Q: What does DFT-r2SCAN give for the WSi$_2$/ZnS(001) interface?
A: The interface energy is 2.07 J/m².

Q: What does DFT-r2SCAN give for the PdGe/InAs(110) interface?
A: The interface energy is 0.671 J/m².

Task: estimate the DFT-r2SCAN result for the PdIn/BeTe(001) interface.
Answer: interface energy 0.818 J/m²

Q: What does DFT-r2SCAN give for the Ti$_5$Ge$_3$/BeTe(001) interface?
A: The interface energy is 0.875 J/m².

Task: estimate the DFT-r2SCAN result for Li on BP(001).
Answer: interface energy -0.593 J/m²

Task: estimate the DFT-r2SCAN result for the Ru$_2$Si/CdSe(10$\bar{1}$0) interface.
Answer: interface energy 1.36 J/m²

Task: estimate the DFT-r2SCAN result for the Mo/CdSe(10$\bar{1}$0) interface.
Answer: interface energy 1.18 J/m²

Q: What does DFT-r2SCAN give for the Ga/BeTe(001) interface?
A: The interface energy is 0.582 J/m².